Simulation summary

Within r2SCAN, a Ge–Cl defect pair (Ge_Si–Cl_i) in silicon (Si) (charge +1, C1 symmetry) (remark: may depend on the cell's size and k-points) is found to have a mean Cl–Si distance (defect Cl to 2 Si neighbours) of 2.139 Å and a total magnetic moment (spin contribution) of 0 μB.
Within PBEsol at r2SCAN's lattice, Cl at the C position neighboring vanadium at the Si position in 4H-silicon carbide (4H polytype, charge -1, Cs symmetry) is found to have a mean Cl–Si distance (defect Cl to 2 Si neighbours) of 2.297 Å.